Simulation summary

With r2SCAN+rVV10, we obtain for BaIn₂Se₂Te₂ in Cccm an average on-site harmonic force constant for barium of 54 N/m, an average on-site harmonic force constant for indium of 127 N/m, an average on-site harmonic force constant for tellurium of 92 N/m and an average on-site harmonic force constant for selenium of 91 N/m. With r2SCAN+rVV10, we obtain for HgSe₂Zn in Pmn2₁ an average on-site harmonic force constant for mercury of 75 N/m, an average on-site harmonic force constant for zinc of 91 N/m and an average on-site harmonic force constant for selenium of 124 N/m. Calculations on Ba₃F₁₂Y₂ in P4/mbm with r2SCAN yield an average on-site harmonic force constant for barium of 95 N/m, an average on-site harmonic force constant for yttrium of 303 N/m and an average on-site harmonic force constant for fluorine of 85 N/m. Calculations on La2SiO4(CO3) in P-1 with r2SCAN yield an average on-site harmonic force constant for lanthanum of 192 N/m, an average on-site harmonic force constant for silicon of 707 N/m, an average on-site harmonic force constant for carbon of 885 N/m and an average on-site harmonic force constant for oxygen of 311 N/m. Calculations on AlCsH₈N₄ in P4/n with r2SCAN+rVV10 yield an average on-site harmonic force constant for cesium of 35 N/m, an average on-site harmonic force constant for aluminum of 411 N/m, an average on-site harmonic force constant for nitrogen of 609 N/m and an average on-site harmonic force constant for hydrogen of 261 N/m. Calculations on cubic perovskite potassium magnesium hydride with r2SCAN yield an average on-site harmonic force constant for potassium of 48 N/m, an average on-site harmonic force constant for magnesium of 106 N/m and an average on-site harmonic force constant for hydrogen of 49 N/m. Calculations on Au₂CaGe₂ in I4/mmm with r2SCAN yield an average on-site harmonic force constant for calcium of 40 N/m, an average on-site harmonic force constant for gold of 65 N/m and an average on-site harmonic force constant for germanium of 119 N/m. Calculations on strontium zinc oxide (SrZnO₂) in P3₁21 with r2SCAN yield an average on-site harmonic force constant for strontium of 117 N/m, an average on-site harmonic force constant for zinc of 196 N/m and an average on-site harmonic force constant for oxygen of 155 N/m. With r2SCAN+U, we obtain for eveite (AsHMn₂O₅) an average on-site harmonic force constant for manganese of 149 N/m, an average on-site harmonic force constant for hydrogen of 284 N/m, an average on-site harmonic force constant for arsenic of 770 N/m and an average on-site harmonic force constant for oxygen of 272 N/m. With r2SCAN+rVV10, we obtain for fluorite-type strontium chloride in Fm3̄m an average on-site harmonic force constant for strontium of 70 N/m and an average on-site harmonic force constant for chlorine of 54 N/m. With r2SCAN, we obtain for Bi₂NiRuZr₂ in I4̄2d an average on-site harmonic force constant for zirconium of 157 N/m, an average on-site harmonic force constant for nickel of 117 N/m, an average on-site harmonic force constant for ruthenium of 195 N/m and an average on-site harmonic force constant for bismuth of 170 N/m. With r2SCAN+U, we obtain for CrO₆SnV in P4₂nm an average on-site harmonic force constant for chromium of 332 N/m, an average on-site harmonic force constant for tin of 397 N/m, an average on-site harmonic force constant for vanadium of 320 N/m and an average on-site harmonic force constant for oxygen of 224 N/m. Calculations on CuS₃TlZr in Cmcm with r2SCAN yield an average on-site harmonic force constant for thallium of 21 N/m, an average on-site harmonic force constant for copper of 79 N/m, an average on-site harmonic force constant for zirconium of 142 N/m and an average on-site harmonic force constant for sulfur of 119 N/m. With r2SCAN+rVV10, we obtain for alpha-Ce(SO₄)₂·4H₂O an average on-site harmonic force constant for cerium of 311 N/m, an average on-site harmonic force constant for hydrogen of 248 N/m, an average on-site harmonic force constant for sulfur of 1180 N/m and an average on-site harmonic force constant for oxygen of 418 N/m. Calculations on Ba₂BiO₆Sc in Fm3̄m with r2SCAN yield an average on-site harmonic force constant for barium of 93 N/m, an average on-site harmonic force constant for bismuth of 497 N/m, an average on-site harmonic force constant for scandium of 226 N/m and an average on-site harmonic force constant for oxygen of 148 N/m. Calculations on FeO₆SbV in P4₂nm with r2SCAN+U yield an average on-site harmonic force constant for iron of 237 N/m, an average on-site harmonic force constant for vanadium of 337 N/m, an average on-site harmonic force constant for antimony of 535 N/m and an average on-site harmonic force constant for oxygen of 233 N/m.